Calculated properties

amorphous InGaZnO4 (cooled at 3 K/ps), O atom (bonded to 1 In, 1 Ga and 1 Zn; 1.66 Å from the defect) at interstitial H (charge -1; as a hydroxyl; nearest metals Ga at 2.5 Å, Zn at 2.5 Å, In at 2.6 Å, In at 2.6 Å and Zn at 3.3 Å) by HSE06 on r²SCAN geometries (remark: such values missed their lab check; a learned potential made the glass; it may ionize in a larger cell; metals trap two of the electrons, and in HSE06 such forms are almost never as stable as charge +1) => ¹⁷O NMR quadrupolar coupling parameter C_Q 4.72 MHz